DFT results

LDA run on α-titanium (space group P6_3/mmc) finished: density of states N(E) averaged over approximately E_F ± 0.2 eV = 1.128 states/eV per atom, average Fermi velocity = 2.662 10⁵ m/s
PBEsol run on TiCrC2 (space group R-3m), (11-20) surface, 7.3 Å film (remark: doubtful) finished: density of states N(E) averaged over approximately E_F ± 0.2 eV = 0.560 states/eV per atom
PBEsol run on intermetallic CrFe2, (10-10) slab, approx. thickness: 10 Å, orientation: {211} (parent cubic basis), substitution: Mn for outermost Fe (remark: doubtful) finished: density of states N(E) averaged over approximately E_F ± 0.2 eV = 1.029 states/eV per atom, spin polarization near E_F = 20.08 %, highest spin moment of any atom = 2.508 Bohr magnetons
PBE run on EuO (space group Fm-3m) (remark: doubtful) finished: density of states N(E) averaged over approximately E_F ± 0.2 eV = 0.722 states/eV per atom, spin polarization near E_F = 83.64 %
PBE run on L10 FePt (space group P4/mmm), (110) surface, 11.4 Å film finished: density of states N(E) averaged over approximately E_F ± 0.2 eV = 0.872 states/eV per atom, highest spin moment of any atom = 3.016 Bohr magnetons
PBE+D3(BJ) run on β-molybdenum ditelluride, 2D form, 2-layer slab finished: density of states N(E) averaged over approximately E_F ± 0.2 eV = 0.309 states/eV per atom
AM05 run on CoCu (space group R-3m), (11-20) surface, 6.2 Å film finished: density of states N(E) averaged over approximately E_F ± 0.2 eV = 0.994 states/eV per atom, spin polarization near E_F = -71.68 %, highest spin moment of any atom = 1.843 Bohr magnetons
rev-vdW-DF2 run on Ti2VC3 (space group Immm) finished: density of states N(E) averaged over approximately E_F ± 0.2 eV = 0.333 states/eV per atom
optB88-vdW run on Si2CGe (space group P-4m2), (100) surface, 12.2 Å film finished: density of states N(E) averaged over approximately E_F ± 0.2 eV = 0.137 states/eV per atom
PBE run on (1 0 0) intermetallic AuGa surface (space group Pnma), 9.3 Å slab finished: density of states N(E) averaged over approximately E_F ± 0.2 eV = 0.381 states/eV per atom
rev-vdW-DF2 run on niobium diselenide (space group P6_3/mmc), 2D form, 3-layer slab finished: density of states N(E) averaged over approximately E_F ± 0.2 eV = 0.901 states/eV per atom
PBE run on (11-20) intermetallic NiCoPd surface (space group P3m1), 5.3 Å slab finished: density of states N(E) averaged over approximately E_F ± 0.2 eV = 1.245 states/eV per atom, spin polarization near E_F = -76.75 %, highest spin moment of any atom = 2.064 Bohr magnetons